Computed values

Within r²SCAN, HfCuAl2 (Cmcm) is found to have a calculated band-gap energy of 0.00 eV.

Within r²SCAN, Pt₂Ag₄Au₅ (C2/m) is found to have a calculated band-gap energy of 0.00 eV.

Within HSE, RhAs₂O₆ (C2/m) is found to have a calculated band-gap energy of 2.23 eV.

Within HSE, C₁₀H₁₀O₄ (P-1) is found to have a calculated band-gap energy of 2.45 eV.

Within HSE, Co₂P₂O₇ (P-1) is found to have a calculated band-gap energy of 4.87 eV.

Within HSE, MoOCl₂ (Cm) is found to have a calculated band-gap energy of 0.00 eV.

Within HSE, BaFe₄Sb₂O₁₂ (I4/m) is found to have a calculated band-gap energy of 3.57 eV.

EuGaTeO₆ (P312) was studied in HSE, where its calculated band-gap energy equals 3.26 eV.

NaPtPuO6 (P-31c) was studied in HSE, where its calculated band-gap energy equals 2.07 eV.

K₂CuCl₂F₂ (Cmce) was studied in HSE, where its calculated band-gap energy equals 3.89 eV.

K2CuRhBr6 (Fm-3m) was studied in HSE, where its calculated band-gap energy equals 1.02 eV.

Ba₃Cu₂RuO₉ (C2/m) was studied in r2SCAN+U, where its calculated band-gap energy equals 0.00 eV.

RbCuCrF₆ (C2) was studied in HSE, where its calculated band-gap energy equals 4.19 eV.

Within HSE, Ac₂In(SH)S₄ (Cmc2₁) is found to have a calculated band-gap energy of 2.35 eV.

K₃CdCr₂Cl₉ (P-3m1) was studied in HSE, where its calculated band-gap energy equals 1.39 eV.

Within HSE, MgCrSF5 (P1) is found to have a calculated band-gap energy of 2.40 eV.

ThUO4 (R-3m) was studied in HSE, where its calculated band-gap energy equals 2.57 eV.

Cs3RbAu2H6 (P-3m1) was studied in HSE, where its calculated band-gap energy equals 2.82 eV.

Within r2SCAN+rVV10, ScPoI (Pmmn) is found to have a calculated band-gap energy of 0.61 eV.

Within HSE, Rh₂CoGa (Fm-3m) is found to have a calculated band-gap energy of 0.00 eV.

Within HSE, C6H6CuN5 (Pmmn) is found to have a calculated band-gap energy of 4.81 eV.

Within HSE, NaCuF5 (C2/c) is found to have a calculated band-gap energy of 2.41 eV.

Within HSE, C₁₀H₁₀Cl₅FeN₂ (Ama2) is found to have a calculated band-gap energy of 2.95 eV.

Within HSE, KAl2Br7 (P21/c) is found to have a calculated band-gap energy of 5.39 eV.